With r²SCAN, we obtain for tetragonal AlPO4 [I-4] (biaxially strained by -1% in the (001) plane) a strain perpendicular to the (001) plane of 0.456 %.

With r²SCAN, we obtain for SrPbTi2O6 [P4/mmm] (-0.75% biaxial strain in the (001) plane) a strain perpendicular to the (001) plane of 0.544 %.

Calculations on tetragonal AlVSe4 [I-4] (biaxially strained by -1.2% in the (001) plane) with GGA-PBEsol yield a strain perpendicular to the (001) plane of 0.936 %.

With GGA-PBEsol, we obtain for ScSbGe2Te2 [P4mm] (-1% biaxial strain in the (001) plane) a strain perpendicular to the (001) plane of 0.979 %.

Calculations on tetragonal Rb3Na2Br5 [I4/mmm] (biaxially strained by +4.5% in the (001) plane) with GGA-PBE yield a strain perpendicular to the (001) plane of -1.512 %.

With GGA-PBEsol, we obtain for tetragonal VNbO4 [I-4m2] (biaxially strained by -1% in the (001) plane) a strain perpendicular to the (001) plane of 1.805 %.

Calculations on tetragonal Sr3CuFe2O6 [P4/mmm] (biaxially strained by +0.8% in the (001) plane) with GGA-PBEsol yield a strain perpendicular to the (001) plane of -0.718 %.

With GGA-PBE, we obtain for tetragonal CaF2 [P4_2/mnm] (biaxially strained by +2.4% in the (001) plane) a strain perpendicular to the (001) plane of -1.588 %.

Calculations on tetragonal SnSi3 [P-4m2] (biaxially strained by +1.5% in the (001) plane) with GGA-PBE yield a strain perpendicular to the (001) plane of -1.176 %.

Calculations on GeSc2Se2Te2 [I-4m2] (+0.8% biaxial strain in the (001) plane) with r²SCAN yield a strain perpendicular to the (001) plane of -0.176 %.

With DFT-LDA, we obtain for LaPd2As2 [I4/mmm] (-1% biaxial strain in the (001) plane) a strain perpendicular to the (001) plane of 1.266 %.

With GGA-PBEsol, we obtain for tetragonal Ag2Cu2Al [I4mm] (biaxially strained by -2.4% in the (001) plane) a strain perpendicular to the (001) plane of 4.484 %.